When cobalt arsenide sulfide (Pca2₁) is calculated with r²SCAN, the gap slope with pressure is 5.2 meV/GPa, the calculated gap slope with log volume is -0.75 eV, the calculated least direct gap slope with log volume is -0.37 eV and the hydrostatic bulk modulus is 143 GPa.
We ran r²SCAN on CaZn₃Al₄ (P4/mmm) and found that its energy of formation is -0.20 eV/atom.
We ran r²SCAN+rVV10 on CsIn₂PuI₆ (P1) and found that its volume is 46.7 Å³/atom.
When In₃AlN₄ (Cm) is calculated with r²SCAN, the elastic constant (C46) is -3.0 GPa.
We ran r²SCAN+U on KBaUO₄ (I4mm) and found that its calculated least direct gap is 2.40 eV and its calculated band gap with spin-orbit coupling is 1.97 eV.
When Al2CrF9 (P-3m1) is calculated with r²SCAN+U, the net moment is 0.00 μB/atom.
We ran r²SCAN on Hf₂Zr₄Ti (C2/m) and found that its log moment slope with log volume is 6.52 and its hydrostatic bulk modulus is 91.3 GPa.
We ran r²SCAN on ZrTaFe (Imma) and found that its quadrupole coupling size (Ta) is 702 MHz, its highest NQR line (Ta) is 150 MHz, its field gradient Vzz (Fe) is -1.92 ×10²¹ V/m² and its field gradient's asymmetry (Fe) is 0.17.
When YRuRhGe2 (I-4m2) is calculated with r²SCAN, the states at the Fermi level is 0.35 per eV per atom.
We ran r²SCAN+rVV10 on C16H16N2O4 (P-1) and found that its elastic constant (C45) is -2.3 GPa, its elastic constant (C46) is -1.6 GPa and its elastic constant (C56) is -0.5 GPa.
We ran r²SCAN+rVV10 shifted to the HSE06 gap on NaMgTeI (P3m1) and found that its refractive index at 589 nm (across c) is 2.22 and its refractive index at 589 nm (along c) is 2.16.
We ran r²SCAN+rVV10 on C₁₀H₁₀Br₂N₂O₃ (P-1) and found that its shear modulus is 4.1 GPa, its Young's modulus is 11.1 GPa, its Poisson ratio is 0.35, its density is 2.10 g/cm³, its hydrostatic bulk modulus is 10.7 GPa and its universal anisotropy index is 6.4.
When KCmSe₂ (R-3m) is calculated with r²SCAN+rVV10, the energy of formation is -1.95 eV/atom.
When BaSr₂O₃ (P-3m1) is calculated with r²SCAN shifted to the HSE06 gap, the refractive index at long wavelengths is 1.87, the electronic permittivity is 3.49, the refractive index at 589 nm is 1.91, the birefringence at long wavelengths is 0.002, the birefringence at 589 nm is 0.003 and the Abbe number is 32.
When Li₃Cr₃GeO₈ (R-3m) is calculated with r²SCAN+U, the calculated band gap is 3.49 eV.
When La₂Ni₉Zn (Cmmm) is calculated with r²SCAN, the magnetisation is 0.14 T and the spin polarisation at Fermi level is -48 %.